{"compound": "amorphous 1:3:6 indium-gallium-zinc oxide", "system": "Ga atom (bonded to 4 O; 3.67 Å from the defect) at an O vacancy (charge 0; the missing O was bonded to 2 Ga and 2 Zn; nearest metals Ga at 1.5 Å, Zn at 1.6 Å, Zn at 2.3 Å, Ga at 2.7 Å and Ga at 3.5 Å)", "method": "HSE06 on r2SCAN geometries", "remark": "such values missed their lab check; a learned potential made the glass; the sign means little, as η is near 1", "quadrupole coupling C_Q of ⁷¹Ga [MHz]": -17.4}
{"compound": "amorphous Si3N4 with 4.3 NH2 and 4.3 NH per nm²", "system": "band of the antisymmetric Si-C stretch of CH3 bonded to Si (mixed with the antisymmetric Si-N stretch of N bonded to three Si; the higher in wavenumber of 2 such; one mode per cell) at the reacting site after the step N-H* + SiMe3(NMe2) → N-SiMe3* + HNMe2, 1.2 nm² cell", "method": "r2SCAN+rVV10", "remark": "not checked against measurements; one small patch, and a learned potential made the glass; the product may have lower forms; less sure, as it couples to atoms that were held", "infrared intensity (per cell, field normal to the surface) [km/mol]": 0.5}
{"compound": "t-phase HfO2 (space group P42/nmc) with 9.38 cation% Sc and 9.38 cation% V", "system": "stress-free, one quasi-random Hf26Sc3V3O64 cell", "method": "PBEsol", "remark": "the same calculation in r2SCAN+rVV10 missed its lab check; the tetragonal cell is distorted, and is tetragonal only on average", "energy relative to the polar Pca21 phase [meV per formula unit]": -1.1}
{"compound": "the reaction Ru(cyclo[CH2CHCHCHCHCH])(PhEt)* → Ru(PhEt)* + cyclo[CH2CHCHCHCHCH]* on Ru(0001)", "system": "PhEt: ethylbenzene", "method": "harmonic transition-state theory on r2SCAN+rVV10//rev-vdW-DF2", "remark": "the same calculation in rev-vdW-DF2 missed its lab check on barriers; an adsorbate's ring lies on the surface, and has nearly left its metal; only an estimate, as no saddle converged", "log10 of the forward rate constant in s⁻¹ (200 °C)": 8.4, "log10 of the forward rate constant in s⁻¹ (300 °C)": 9.3, "log10 of the forward rate constant in s⁻¹ (400 °C)": 10.0}
{"compound": "N at the Σ3 (111)[1-10] symmetric tilt grain boundary (coherent twin) in fcc Ir", "system": "interstitial, 5.21 solute atoms per nm²", "method": "PBEsol + spin-orbit coupling + Landauer transport", "remark": "the same calculation in r2SCAN missed its lab check on pure metals' clean boundaries; may not be converged", "specific resistance added to the clean boundary's [fΩ m²]": 0.412, "specific resistance [fΩ m²]": 0.550, "mean electron reflection probability [%]": 49.9, "Landauer conductance per area [×10¹⁵ S/m²]": 0.9082}
{"compound": "gaseous AsMe2(tBu)", "system": "name: (tert-butyl)dimethylarsine", "method": "ωB97M-V without VV10//ωB97X-D3(BJ)", "remark": "not checked against measurements", "mean static electronic polarizability [Å³]": 16.3}
{"compound": "bare Cu(111) slab", "system": "C atom (bonded to O and 2 C; one of 2 alike) of intact adsorbed 2,2,6,6-tetramethyl-3,5-heptanedione (enol), coverage 0.67 per nm²", "method": "RPBE ΔSCF on r2SCAN+rVV10 geometries", "remark": "not checked against measurements", "core-level C 1s binding-energy shift (relative to C bonded to O and 2 C in gaseous Hthd, a mean over 2 such atoms, after adding the adsorbate-free surface's work function) [eV]": -1.73}
{"compound": "Al7BN8", "space_group": "Cm", "system": "Sc on Al's site, an ordered alloy, on the 4b site with 4 N neighbours at a mean 1.90 Å", "method": "DD-RSH-CAM", "remark": "a charge may not be stable; the carriers may be the host's own; a further charge may be stable", "lowest stable charge [e]": -4}